Calculated properties

tetragonal IrOs2Nb (P4/mmm); DFT-r2SCAN; average volume per atom 14.8 Å³ per atom